Calculated properties

BaPbS2 [R-3m], -1% [11-20] uniaxial strain
functional: PBEsol
conduction-band effective mass: 0.26 m_0

Ti2CGe MAX phase [P63/mmc], +3% strain along the [0001] axis, no transverse cell relaxation
functional: LDA
remark: doubtful
density of states N(E) averaged over approximately E_F ± 0.2 eV: 0.427 states/eV per atom

Ga8P3NAs4 [R3m]
functional: GFN1-xTB (tight binding)
volume: 22.0 A^3/atom

Ti3Pd3Ga2B [Amm2]
functional: PBEsol
E_form: -0.53 eV/atom

Mg2AlTaO6 [P4/mmm]
functional: GW (G0W0 from PBE)
theoretical minimum direct band gap: 3.922 eV

ordered W0.8Mo0.2N [P-6m2], biaxial ε_∥ = +0.8%, (0001) plane
functional: PET-MAD-S 1.6 (machine-learned potential)
volume: 10.2 A^3/atom

Rh2O3 [R-3c], biaxial ε_∥ = -0.8%, (0001) plane
functional: r2SCAN
hole effective mass (harmonic mean over directions): 2.936 m_0
E_strain: 1.466 meV/atom
average in-plane normal stress (+ tensile, − compressive): -2.769 GPa

HfTiSe4 [Cmmm], +4.5% uniaxial strain along [100], other dimensions held
functional: LDA
theoretical E_g: 0.00 eV